PET-MAD-S 1.6+D3(BJ) (machine-learned potential) gives Cl at the Se position (site 4 of 6) in HfZr3Se6Te2 (Cm) (substitution level 1/24) a substitution energy of -0.82 eV.